[rev-vdW-DF2] PbNiCl4 [C2/m], (100) biaxial strain, ε = -4.5%: d_max from Ni to its first coordination shell = 2.418 Å, strain component in the direction normal to (100) = 5.256 %
[DFT-PBEsol] FeCo2Ni4Au [Pmm2]: d_max from Ni to its first coordination shell = 2.623 Å
[DFT-PBEsol] Co3Ni3Sn4S4 [Cm], (001) biaxial strain, ε = -1.6%: d_max from Ni to its first coordination shell = 2.166 Å, strain component in the direction normal to (001) = 1.582 %
[DFT-PBEsol] NiAu [C2/m], (100) biaxial strain, ε = -3%: d_max from Ni to its first coordination shell = 2.695 Å, strain component in the direction normal to (100) = 3.274 %
[DFT-PBE] Mn2FeNi [P2/m], -1.6% biaxial strain in the (001) plane (remark: doubtful): d_max from Ni to its first coordination shell = 2.521 Å, strain component in the direction normal to (001) = 0.455 %
[DFT-PBE] NiPt3Si4 [Pm], (001) biaxial strain, ε = +2.4%: d_max from Ni to its first coordination shell = 2.891 Å, strain component in the direction normal to (001) = -2.290 %
[DFT (LDA)] Ti3NiSi4 [Pm], uniaxial strain ∥ [010]: +1%: d_max from Ni to its first coordination shell = 2.838 Å, average transverse strain = -0.529 %
[DFT-PBEsol] beta-nickel diarsenide: d_max from Ni to its first coordination shell = 2.374 Å